Calculated properties

At the DFT-PBEsol level, LaPdTe in P-6m2 shows an elastic Debye temperature of 258.3 K. According to DFT-PBEsol, Ni4ZnSb in C2/m has an elastic Debye temperature of 339.4 K. At the MACE-MPA-0 (machine-learned potential) level, SnGe9 in Cm shows an elastic Debye temperature of 294.9 K. At the DFT-PBEsol level, BaAs in C2/m shows an elastic Debye temperature of 191.4 K and a mean Fermi velocity of 2.348 10⁵ m/s.